compound & symmetry & system & theory & remark & activation energy for Nb-vacancy-mediated diffusion at equilibrium under Nb-rich conditions, referenced to the most stable site [eV] & equilibrium activation energy for diffusion by the Nb vacancy mechanism, relative to its most stable site (N-rich limit) [eV] \\
\hline
N$_3$Nb$_4$ & I4/mmm, tetragonal & Zr impurity, chemical potentials bounded by the elemental phases or spontaneous vacancy formation, competing compounds not considered & PBEsol on r²SCAN geometries & the same calculation in r2SCAN missed its lab check & 6.03 & 3.99 \\